Calculated properties

AlNi₂Ti in P6₃/mmc, neutral Ti monovacancy, 32-atom supercell, referenced to the pure elements / r²SCAN+rVV10 / formation enthalpy: 4.37 eV
CoMoVTi in F-43m, neutral Co antisite on the Mo site, 32-atom supercell, referenced to the pure elements / PET-OMat-S (machine-learned potential) / formation enthalpy: -0.07 eV
ScSnO2 in R-3m, neutral Sn vacancy, 28-atom cell, from the pure elements / r²SCAN+SOC (remark: doubtful: it includes the strain energy of another functional's geometry) / formation enthalpy: 0.67 eV
Nb₇TaAs₃P₅ in C2, neutral Nb monovacancy (site 1 of 4), 32-atom supercell, referenced to the pure elements / PBEsol / formation enthalpy: 4.41 eV
PtSnS₃Se in C2/m, neutral Pt antisite on the Sn site (next to 4 S and 2 Se), 48-atom supercell, referenced to the pure elements / vdW-DF3-opt2 (remark: doubtful: it includes the strain energy of another functional's geometry) / formation enthalpy: -0.03 eV
Mo₂Si₃C₅ in Cm, neutral Mo monovacancy, 30-atom supercell, referenced to the pure elements / HSE06 (remark: doubtful: it includes the strain energy of another functional's geometry) / formation enthalpy: 2.63 eV
Mo₃NbC₂N₂ in P-6m2, neutral Nb antisite on the Mo site (next to 3 C and 3 N), 32-atom supercell, referenced to the pure elements / HSE06 (remark: doubtful: it includes the strain energy of another functional's geometry) / formation enthalpy: -1.11 eV
CaCu6O8 in Fm-3m, neutral H interstitial, 30-atom cell, from the pure elements / r2SCAN / formation enthalpy: -0.82 eV
GaPd₂LaMg in I-4m2, neutral Ga antisite on the La site, 25-atom supercell, referenced to the pure elements / optB88-vdW (remark: doubtful: it includes the strain energy of another functional's geometry) / formation enthalpy: 2.05 eV
In₇PAs₄Sb₂ in R3m, neutral Sb monovacancy (site 1 of 2), 42-atom supercell, referenced to the pure elements / r²SCAN+SOC (remark: doubtful: it includes the strain energy of another functional's geometry) / formation enthalpy: 1.87 eV
ZnCd₄Te₅ in Cm, neutral Cd monovacancy (site 1 of 4), 30-atom supercell, referenced to the pure elements / AM05 (remark: doubtful: it includes the strain energy of another functional's geometry) / formation enthalpy: 2.52 eV
Al₄Au₃MgSr₂ in P-4m2, neutral Au antisite on the Al site (site 2 of 3), 30-atom supercell, referenced to the pure elements / PET-OMAD-S (machine-learned potential) / formation enthalpy: 0.62 eV
NbTaTiC₃ in P3m1, neutral Ta monovacancy (site 1 of 2), 48-atom supercell, referenced to the pure elements / r2SCAN / formation enthalpy: 5.55 eV
Mg4Pt5Cu in P4/mmm, neutral Mg vacancy (site 1 of 2), 40-atom cell, from the pure elements / PBEsol / formation enthalpy: 2.89 eV
Mo₃TiSe₃Te₅ in P1, neutral Ti antisite on the Mo site (next to 1 Se and 5 Te), 24-atom supercell, referenced to the pure elements / rVV10 (remark: doubtful: it relaxed to a cell whose proportions differ from the given one's by over 8%) / formation enthalpy: -0.53 eV
Al₆Ni in R-3, neutral Ni antisite on the Al site, 63-atom host supercell, Ni-rich regime / HSE06 (remark: doubtful: it includes the strain energy of another functional's geometry) / formation enthalpy: -1.21 eV
In₇As₆Sb in P1, neutral As monovacancy (site 3 of 6), 28-atom supercell, referenced to the pure elements / mBEEF (remark: doubtful: it includes the strain energy of another functional's geometry) / formation enthalpy: 2.65 eV
Cd4SSe2Te in Pma2, neutral Te-on-Se antisite (site 1 of 2), 32-atom cell, from the pure elements / r²SCAN+SOC (remark: doubtful: it includes the strain energy of another functional's geometry) / formation enthalpy: 0.51 eV
Ag₅La in F-43m, neutral La monovacancy, 24-atom host supercell, La-rich regime / PBEsol / formation enthalpy: 3.37 eV
PdPt₆Fe in P4/mmm, neutral Pd monovacancy, 32-atom supercell, referenced to the pure elements / MACE-MPA-0 (machine-learned potential) / formation enthalpy: 0.93 eV
CrMo₇ in R-3m, neutral Mo monovacancy (site 1 of 3), 32-atom host supercell, Cr-rich regime / SevenNet-l3i5 (machine-learned potential) / formation enthalpy: 3.08 eV
NiInSb in F-43m, neutral Sb antisite on the Ni site, 24-atom supercell, referenced to the pure elements / r²SCAN+rVV10 (remark: doubtful) / formation enthalpy: 3.47 eV
Mg6Sn5Bi in C2/m, neutral Sn vacancy (site 1 of 3), 24-atom cell, from the pure elements / r2SCAN / formation enthalpy: 0.40 eV
Zn₄SSe₃ in I-42m, neutral Se monovacancy (site 2 of 2), 32-atom supercell, referenced to the pure elements / N12 (remark: doubtful: it includes the strain energy of another functional's geometry) / formation enthalpy: 3.44 eV
MnRh3Zn4 in P4/mmm, neutral Rh vacancy (8-fold site), 32-atom cell, from the pure elements / r2SCAN / formation enthalpy: 0.92 eV
Ag₅Ge₂O₆ in P-31m, neutral Ag monovacancy (10-fold site), 39-atom supercell, referenced to the pure elements / HSE06 (remark: doubtful: it includes the strain energy of another functional's geometry) / formation enthalpy: -0.84 eV
TiHf₅N₅ in C2/m, neutral N monovacancy (site 1 of 3), 33-atom supercell, referenced to the pure elements / PBEsol / formation enthalpy: 3.36 eV
Mg5Sc6Al in Cmmm, neutral H interstitial, 36-atom cell, from the pure elements / PBEsol / formation enthalpy: -0.56 eV
Ga₈Se₃S₅ in P3m1, neutral S antisite on the Se site (site 3 of 3), 48-atom supercell, referenced to the pure elements / r²SCAN+rVV10 (remark: doubtful: it includes the strain energy of another functional's geometry) / formation enthalpy: -0.35 eV
PtBaAs₂O₈ in C2/m, neutral O monovacancy (site 3 of 3), 36-atom supercell, referenced to the pure elements / r2SCAN / formation enthalpy: 2.37 eV
GaRh₆Sc₅ in Immm, neutral Sc monovacancy (site 3 of 3), 24-atom supercell, referenced to the pure elements / r2SCAN / formation enthalpy: 3.56 eV
AlSc₂YN₄ in R-3m, neutral Sc antisite on the Y site, 32-atom supercell, referenced to the pure elements / MACE-MPA-0 (machine-learned potential) / formation enthalpy: -0.88 eV